Simulation summary

[optB88-vdW//r2SCAN+rVV10] bare copper(111), reaction [C8H17S]* + Ru(tmm)(CO)3 → [C8H17S]Ru(tmm)(CO)2* + CO (Ru(tmm)(CO)3 = tricarbonyl(trimethylenemethane)ruthenium) at a full inhibitor layer of 1-octanethiol (bound by OctSH → C8H17S* + ½ H2; 6.1 per nm²), less one molecule per cell,, cell footprint 1.48 nm² (remark: not checked against measurements; a structure isn't fully relaxed; from a constrained structure, not a true saddle; other bonds change too): apparent activation energy relative to the separated reactants = 2.64 eV, E_a from the adsorbed state = 3.43 eV
[rev-vdW-DF2 on r2SCAN+rVV10 geometries] HfO2 (amorphous), reaction Hf-O + NH3 → Hf-NH2 + H-O of one molecule with one Hf-O bond, single typical site: bond length 2.04 Å, Hf under attack with 6 O neighbors, departing O with 3 Hf neighbors and angles to the bond of 103° and 140° (remark: barely checked against measurements; a learned potential made the glass; other bonds change too; probably about 0.2 eV too low, to judge by coupled cluster on molecules; the search is unsure in glasses with a metal; the attacked bond doesn't fully break; counted from a lower form of the glass): ΔE‡ (relative to the separated gas molecule and glass) = 2.77 eV
[r2SCAN+rVV10] TiN (100), bare, reaction Mo(PhEt)2 → Mo(PhEt)* + PhEt* (Mo(PhEt)2 = bis(ethylbenzene)molybdenum) at a full inhibitor layer of trimethoxy(propyl)silane (bound by Si(nPr)(OMe)3 → SiC5H13O2* + CH3O*; 1.7 per nm²), cell footprint 1.78 nm² (remark: not checked against measurements; from a constrained structure, not a true saddle): apparent activation energy relative to the separated reactants = 4.16 eV, E_a from the adsorbed state = 4.80 eV, inhibitor-induced shift in transition-state energy (inhibited minus uninhibited surface, each at its best site) = 4.19 eV
[r2SCAN on r2SCAN+rVV10 geometries] a-Si:H supercell of composition H12Si108 (hydrogen atomic fraction 10%), reaction Si-Si + H2O → Si-OH + H-Si of one molecule with one Si-Si bond, at one 2.45 Å bond picked for a low transition state, with the attacked Si bonded to 1 H and 3 Si, and the leaving Si to 4 Si at angles of 109°, 119° and 122° to the bond (remark: barely checked against measurements; a learned potential made the glass; some cells of the glass have a lower form; probably about 0.2 eV too low, to judge by coupled cluster on molecules): ΔE‡ (relative to the separated gas molecule and glass) = 0.79 eV
[optB88-vdW//r2SCAN+rVV10] amorphous Al2O3 with 7.2 OH per nm², reaction [CHO2]* + MoO2Cl2 → Cl* + [CHO2]MoO2Cl* at a full inhibitor layer of HCOOH (bound by HCOOH + OH* → CHO2* + H2O; 4.5 per nm²), 1.11 nm² cell (remark: not checked against measurements; an unconfirmed saddle; one patch of a glass that a learned potential made; the slab has a lower form): apparent activation energy relative to the separated reactants = 0.32 eV, E_a from the adsorbed state = 1.39 eV
[r2SCAN+rVV10] bare C54-TiSi2(001), reaction Hf(NMe2)4 → Hf(NMe2)3* + NMe2* (Hf(NMe2)4 = tetrakis(dimethylamido)hafnium) at a full inhibitor layer of (dimethylamino)trimethylsilane (bound by SiMe3(NMe2) → SiC3H9* + C2H6N*; 1.3 per nm²), less one molecule per cell,, 1.57 nm² cell (remark: not checked against measurements; the slab has a lower form): apparent activation energy relative to the separated reactants = -2.69 eV, E_a from the adsorbed state = 0.25 eV, inhibitor-induced shift in transition-state energy (inhibited minus uninhibited surface, each at its best site) = 0.13 eV, reaction energy to the adsorbed products, relative to the separated reactants = -2.98 eV
[r2SCAN+rVV10] amorphous Si3N4 with surface densities of 4.3 NH2 and 4.3 NH per nm², reaction [C8H17O3P]H* + MoCl5 → [C8H17O3P]MoCl4* + HCl at a full inhibitor layer of octylphosphonic acid (bound by OctPO3H2 + NH2* → PC8H18O3* + NH3; 4.3 per nm²), less one molecule per cell,, cell footprint 1.16 nm² (remark: not checked against measurements; an unconfirmed saddle; its edge-sharing tetrahedra may be unusually reactive; one patch of a glass that a learned potential made; the reference layer relaxed to a lower form; the slab has a lower form): apparent activation energy relative to the separated reactants = 0.46 eV, E_a from the adsorbed state = 0.97 eV
[optB88-vdW//r2SCAN+rVV10] amorphous InGaZnO4 with 6.9 OH/nm², reaction O-[C3H9Si]* + Hf(NMe2)4 → O-Hf(NMe2)3* + [C3H9Si]NMe2 (Hf(NMe2)4 = tetrakis(dimethylamido)hafnium) at a full inhibitor layer of (dimethylamino)trimethylsilane (bound by SiMe3(NMe2) + H* → SiC3H9* + C2H7N; 3.4 per nm²), less one molecule per cell,, cell footprint 1.16 nm² (remark: not checked against measurements; one patch of a glass that a learned potential made; the slab has a lower form): apparent activation energy relative to the separated reactants = 1.51 eV, E_a from the adsorbed state = 2.57 eV, reaction energy to the adsorbed products, relative to the separated reactants = 0.90 eV, reaction energy between isolated reactants and isolated products = -0.11 eV
[optB88-vdW//r2SCAN+rVV10] amorphous SiO2 with 4.1 OH/nm², reaction O-H* + Ru(tmm)(CO)3 → O-Ru(CO)3(tmm·H)* (Ru(tmm)(CO)3 = tricarbonyl(trimethylenemethane)ruthenium) at a full inhibitor layer of benzotriazole (bound by benzotriazole + OH* → C6H4N3* + H2O; 2.1 per nm²), cell footprint 1.45 nm² (remark: not checked against measurements; one patch of a glass that a learned potential made; the slab has a lower form): apparent activation energy relative to the separated reactants = 0.50 eV, E_a from the adsorbed state = 1.56 eV, inhibitor-induced shift in transition-state energy (inhibited minus uninhibited surface, each at its best site) = 0.60 eV, reaction energy to the adsorbed products, relative to the separated reactants = -0.90 eV
[r2SCAN+rVV10] bare molybdenum(110), reaction [C6H17N2Si]* + MoCp2H2 → H* + [C6H17N2Si]MoH(C5H5)2* (MoCp2H2 = bis(cyclopentadienyl)dihydridomolybdenum) at a full inhibitor layer of bis(dimethylamino)dimethylsilane (bound by SiMe2(NMe2)2 → SiC6H17N2* + ½ H2; 2.0 per nm²), cell footprint 1.54 nm² (remark: not checked against measurements; a structure isn't fully relaxed; from a constrained structure, not a true saddle; other bonds change too): apparent activation energy relative to the separated reactants = 2.43 eV, E_a from the adsorbed state = 3.15 eV
[optB88-vdW//r2SCAN+rVV10] hydroxylated monoclinic ZrO2(-111), with 4.5 bridging OH per nm², reaction Zr(NMe2)4 → Zr(NMe2)3* + NMe2* (Zr(NMe2)4 = tetrakis(dimethylamido)zirconium) at a full inhibitor layer of acetic acid (bound by AcOH + OH* → C2H3O2* + H2O; 4.5 per nm²), less one molecule per cell,, 1.33 nm² cell (remark: not checked against measurements; from a constrained structure, not a true saddle): apparent activation energy relative to the separated reactants = -0.20 eV, E_a from the adsorbed state = 1.09 eV, inhibitor-induced shift in transition-state energy (inhibited minus uninhibited surface, each at its best site) = 1.23 eV
[r2SCAN+rVV10] amorphous AlN, reaction Al-N + NH3 → Al-NH2 + H-N of one molecule with one Al-N bond, at one 1.86 Å bond picked for a low transition state, with the attacked Al bonded to 4 N, and the leaving N to 4 Al at angles of 86°, 107° and 162° to the bond (remark: barely checked against measurements; a learned potential made the glass; other bonds change too; probably about 0.2 eV too low, to judge by coupled cluster on molecules; the search is unsure in glasses with a metal; the attacked bond doesn't fully break): ΔE‡ (relative to the separated gas molecule and glass) = 0.01 eV
[rev-vdW-DF2//r2SCAN+rVV10] bare tungsten(110), reaction MoCl5 → MoCl4* + Cl* at a full inhibitor layer of butylamine (bound by BuNH2 → C4H10N* + ½ H2; 6.1 per nm²), less one molecule per cell,, cell footprint 1.48 nm² (remark: not checked against measurements; other bonds change too; the inhibitors move aside, over an unknown barrier; the top may be a constrained point on the way into the layer): apparent activation energy relative to the separated reactants = -0.32 eV, inhibitor-induced shift in transition-state energy (inhibited minus uninhibited surface, each at its best site) = 5.82 eV
[r2SCAN on r2SCAN+rVV10 geometries] hydrogenated amorphous silicon carbonitride (SiCN:H) with 39% H (modelled as Si36N22C28H54), reaction Si-C + H2S → Si-SH + H-C of one molecule with one Si-C bond, at one 1.9 Å bond picked as typical, with the attacked Si bonded to 1 N and 3 C, and the leaving C to 1 H and 3 Si at angles of 104°, 110° and 121° to the bond (remark: barely checked against measurements; the glass is a bond-switching model; probably about 0.2 eV too low, to judge by coupled cluster on molecules): ΔE‡ (relative to the separated gas molecule and glass) = 3.24 eV, reaction barrier measured from the molecule's most stable state beside the bond = 1.97 eV
[r2SCAN on r2SCAN+rVV10 geometries] Si2N2O (amorphous), reaction Si-O + HBr → Si-Br + H-O of one molecule with one Si-O bond, site selected as typical, Si–O distance 1.63 Å, first shell of 2 O and 2 N for the attacked Si and 2 Si for the leaving O, Si–O–Si = 135° (remark: barely checked against measurements; a learned potential made the glass; probably about 0.2 eV too low, to judge by coupled cluster on molecules; the highest of 2 saddles): ΔE‡ (relative to the separated gas molecule and glass) = 4.05 eV, reaction barrier measured from the molecule's most stable state beside the bond = 0.32 eV
[PBE0-D3(BJ) on r2SCAN+rVV10 geometries] hybrid organosilica glass (SiCOH) with CH2 substituted for one in four bridging oxygens (simulation cell Si32C16O48H32), reaction Si-O + HBr → Si-Br + H-O of one molecule with one Si-O bond, one typical bond, r = 1.62 Å, θ(Si–O–Si) = 144°, nearest neighbors of attacked Si: 4 O, of leaving O: 2 Si (remark: barely checked against measurements; the glass is a bond-switching model; probably about 0.2 eV too low, to judge by coupled cluster on molecules; the attacked bond doesn't fully break): ΔE‡ (relative to the separated gas molecule and glass) = 1.44 eV, reaction barrier measured from the molecule's most stable state beside the bond = 1.21 eV
[PBE0-D3(BJ) on r2SCAN+rVV10 geometries] Si4O5N2 (amorphous), reaction Si-N + HF → Si-F + H-N of one molecule with one Si-N bond, lowest of all such bonds tested (remark: barely checked against measurements; a learned potential made the glass; probably about 0.2 eV too low, to judge by coupled cluster on molecules; the attacked bond doesn't fully break): ΔE‡ (relative to the separated gas molecule and glass) = -0.18 eV
[r2SCAN+rVV10] bare ruthenium(0001), reaction Ru(dmbd)(CO)3 → C9H9O3Ru* + H* (by C-H scission; Ru(dmbd)(CO)3 = tricarbonyl(2,3-dimethylbutadiene)ruthenium) at a full inhibitor layer of acetylacetone (enol) (bound by Hacac → C5H7O2* + ½ H2; 2.5 per nm²), less one molecule per cell,, cell footprint 1.57 nm² (remark: not checked against measurements; the inhibitors move aside, over an unknown barrier): apparent activation energy relative to the separated reactants = -0.62 eV, E_a from the adsorbed state = 0.41 eV, inhibitor-induced shift in transition-state energy (inhibited minus uninhibited surface, each at its best site) = 3.23 eV, reaction energy to the adsorbed products, relative to the separated reactants = -1.39 eV
[HSE06-D3(BJ)//r2SCAN+rVV10] amorphous TiO2 with 4.1 OH/nm², reaction O-[C4H12NSi]* + MoCl5 → O-MoCl4* + [C4H12NSi]Cl* at a full inhibitor layer of bis(dimethylamino)dimethylsilane (bound by SiMe2(NMe2)2 + H* → SiC4H12N* + C2H7N; 2.0 per nm²), less one molecule per cell,, cell footprint 1.46 nm² (remark: not checked against measurements; an unconfirmed saddle; one patch of a glass that a learned potential made): apparent activation energy relative to the separated reactants = -0.14 eV, E_a from the adsorbed state = 1.50 eV
[PBE0-D3(BJ) on r2SCAN+rVV10 geometries] amorphous sp²-bonded BN, reaction B-N + H2 → B-H + H-N of one molecule with one B-N bond, at one 1.48 Å bond picked for a low transition state, with the attacked B bonded to 3 N, and the leaving N to 3 B at angles of 102° and 143° to the bond (remark: barely checked against measurements; the glass is a bond-switching model; probably about 0.2 eV too low, to judge by coupled cluster on molecules; the highest of 3 saddles; the H passes by way of another atom): ΔE‡ (relative to the separated gas molecule and glass) = 0.12 eV, reaction barrier measured from the molecule's most stable state beside the bond = 0.31 eV
[r2SCAN+rVV10] BPSG with an atomic ratio B:P:Si = 3:2:14 (modeled as Si28B6P4O75), reaction Si-O + HF → Si-F + H-O of one molecule with one Si-O bond, one typical bond, r = 1.61 Å, θ(Si–O–Si) = 150°, nearest neighbors of attacked Si: 4 O, of leaving O: 2 Si (remark: barely checked against measurements; the glass is a bond-switching model; probably about 0.2 eV too low, to judge by coupled cluster on molecules): ΔE‡ (relative to the separated gas molecule and glass) = 0.97 eV, reaction barrier measured from the molecule's most stable state beside the bond = 1.42 eV
[r2SCAN+rVV10] P2O5-SiO2 glass with an atomic ratio Si:P of 8:1 (model composition Si32P4O74), reaction P-O + HF → P-F + H-O of one molecule with one P-O bond, at a single typical bond 1.57 Å long, where the attacked phosphorus has 4 P–O bonds and the leaving oxygen has 1 O–P and 1 O–Si bonds 132° apart (remark: barely checked against measurements; the glass is a bond-switching model; other bonds change too; probably about 0.2 eV too low, to judge by coupled cluster on molecules; the highest of 2 saddles; the H passes by way of another atom; a higher saddle may lie on the way): ΔE‡ (relative to the separated gas molecule and glass) = 0.89 eV, reaction barrier measured from the molecule's most stable state beside the bond = 1.27 eV
[rev-vdW-DF2 on r2SCAN+rVV10 geometries] hydrogenated a-SiCN containing 21 atom % H (Si46N32C26H28 supercell), reaction Si-N + HF → Si-F + H-N of one molecule with one Si-N bond, cleavage of one 1.81 Å bond selected for a low-lying TS, attacked Si coordinated to 2 N and 2 C, departing N to 3 Si at 95° and 130° relative to the cleaved bond (remark: barely checked against measurements; the glass is a bond-switching model; this glass's gap and easiest reactions may be those of defects; probably about 0.2 eV too low, to judge by coupled cluster on molecules; the highest of 2 saddles): ΔE‡ (relative to the separated gas molecule and glass) = -0.09 eV, reaction barrier measured from the molecule's most stable state beside the bond = 0.13 eV
[r2SCAN+rVV10] native oxide of tungsten, modeled as amorphous WO3 with 4.1 OH per nm², reaction [C4H12NSi]H* + Ru(EtCp)2 → [C4H12NSi]Ru(EtCp)* + EtCpH (Ru(EtCp)2 = bis(ethylcyclopentadienyl)ruthenium) at a full inhibitor layer of bis(dimethylamino)dimethylsilane (bound by SiMe2(NMe2)2 + 2 H* → SiC4H13N* + C2H7N; 2.0 per nm²), cell footprint 1.46 nm² (remark: not checked against measurements; a structure isn't fully relaxed; from a constrained structure, not a true saddle; one patch of a glass that a learned potential made): apparent activation energy relative to the separated reactants = 4.05 eV, E_a from the adsorbed state = 4.86 eV
[rev-vdW-DF2 on r2SCAN+rVV10 geometries] amorphous CaMgSi2O6, reaction Ca-O + H2O → Ca-OH + H-O of one molecule with one Ca-O bond, mean over 2 typical bonds (remark: barely checked against measurements; a learned potential made the glass; probably about 0.2 eV too low, to judge by coupled cluster on molecules; the search is unsure in glasses with a metal; many such bonds gave no path; the molecule may have easier ways to react; at some sites the attacked bond doesn't fully break): ΔE‡ (relative to the separated gas molecule and glass) = 1.24 eV
[rev-vdW-DF2//r2SCAN+rVV10] clean (2×2)-reconstructed InN(0001) with indium adatoms, reaction H2O(g) → OH* + H* (dissociative adsorption; OH goes to the In rest atom and H to the In adatom) at an adatom and the nearest rest atom (bare In and bare In), cell cross-section 1.30 nm² parallel to the surface (remark: r2SCAN+rVV10 missed its lab check on barriers; its electronic state is in doubt): TS energy vs. separated reactants = 0.03 eV
[rev-vdW-DF2//r2SCAN+rVV10] amorphous MoO3, OH coverage 4.1 nm⁻² (native MoOx model), reaction O-H* + Hf(NMe2)4 → O-Hf(NMe2)3* + HNMe2 (Hf(NMe2)4 = tetrakis(dimethylamido)hafnium) at a full inhibitor layer of aniline (bound by aniline + OH* → C6H6N* + H2O; 2.7 per nm²), less one molecule per cell,, cell footprint 1.46 nm² (remark: not checked against measurements; from a constrained structure, not a true saddle; one patch of a glass that a learned potential made; the true top may be higher): apparent activation energy relative to the separated reactants = -1.13 eV, E_a from the adsorbed state = 0.35 eV
[rev-vdW-DF2 on r2SCAN+rVV10 geometries] a-SiO2 (1 OH per 6 Si, Si36O75H6 supercell), reaction Si-OH + HCl → Si-Cl + H2O of one molecule with one Si-OH bond, for a representative 1.62 Å bond between the Si under attack (bound to 4 O) and the leaving-group O (bound to 1 H and 1 Si, bond angle 122°) (remark: barely checked against measurements; the glass is a bond-switching model; probably about 0.2 eV too low, to judge by coupled cluster on molecules; leaves out any barrier to the bond's final parting): ΔE‡ (relative to the separated gas molecule and glass) = 0.99 eV, reaction barrier measured from the molecule's most stable state beside the bond = 1.32 eV
[rev-vdW-DF2 on r2SCAN+rVV10 geometries] Si30C10O55H30 model of organosilicate glass (SiCOH) with a methyl-to-silicon ratio of 1:3, reaction Si-O + HF → Si-F + H-O of one molecule with one Si-O bond, lowest of all such bonds tested (remark: barely checked against measurements; the glass is a bond-switching model; probably about 0.2 eV too low, to judge by coupled cluster on molecules): ΔE‡ (relative to the separated gas molecule and glass) = 0.57 eV